First-principles data

Calculations on gaseous NbF4(NHMe) (name: tetrafluoro(methylamido)niobium) with ωB97X-D3(BJ) yield a zero point energy (ZPE) of 1.738 eV. Calculations on the interface between fcc Rh(111) and MnP-type NiSi(010) (listed bottom to top, common cell with 23:5 surface unit cells, peak strain 0.4%, successive crystals' close-packed directions rotated 3°) with GGA-PBEsol (remark: the same calculation in r2SCAN missed its lab check; an idealized interface; a lower structure may exist) yield a work of adhesion between the lower Rh and the upper NiSi of 4.36 J m⁻². Calculations on Cd on Si's site in diamond cubic Si in Fd-3m (in its lowest form at each charge) with DD-r2SCAN (remark: the spin is unsure) yield a triply degenerate eigenvalue of the elastic dipole tensor (q = +1, EF = Ev, > 0 for dilatation of the crystal) of 6.8 eV. Calculations on [FeCl2(OH)(H2O)2] in aqueous solution (distorted trigonal bipyramidal, sextet) with B3LYP-D4/C-PCM with no outer waters yield a highest harmonic frequency of 3816 cm-1. Calculations on F2 adsorbed on α-cristobalite SiO2(101) with 4.9 single silanols per nm² (coverage 0.61 per nm², intact) with r2SCAN+rVV10 (remark: at best metastable, as a reacted form is lower in r2SCAN+rVV10) yield a shortest non-bonded adsorbate F to surface O distance of 2.58 angstrom and a largest change in fluorine-fluorine bond length on adsorption of 0.014 angstrom. With ωB97X-D3(BJ), we obtain for gaseous SnMeI⁺ (doublet, cation of: iodo(methyl)tin) a stockholder (Hirshfeld) charge on Sn of 0.73 e, a Hirshfeld (stockholder) charge of the coordinated methyl group of 0.13 e, a stockholder (Hirshfeld) charge on I of 0.14 e, an unpaired spin population on tin from Hirshfeld analysis of 0.51, a net Hirshfeld spin population (α − β) on Me of 0.29 and an unpaired spin population on iodine from Hirshfeld analysis of 0.20. With scalar-relativistic r2SCAN, we obtain for the isolated neutral He–Bi diatomic system (spin-polarized (unrestricted), lowest state found) a ⟨S²⟩ at 0.1 Å of 0.76, a ⟨S²⟩ at 0.125 Å of 0.76, a ⟨S²⟩ at 0.15 Å of 0.76, a ⟨S²⟩ at 0.2 Å of 0.76, a ⟨S²⟩ at 0.25 Å of 0.76 and a ⟨S²⟩ at 0.3 Å of 0.76. With r2SCAN+rVV10, we obtain for pseudomorphic Ag on W(110) a lower principal misfit strain (positive if stretched) (against its own fcc (111)) of -10.5 %, a higher principal misfit strain (positive if stretched) (against its own fcc (111)) of 9.7 % and a misfit strain εm, bcc (110) reference at equal volume per atom (tensile positive) of -2.3 %.